Simulation summary

formula  symmetry  system  functional  average C–Mo bond length over 3 bonds to the defect C [Å]
molybdenite (MoS₂)  P6₃/mmc, #194  defect pair of S-site C and the S vacancy, 2H stacking, experimental cell dimensions, defect charge -2, trigonal C3v configuration  PBEsol  1.971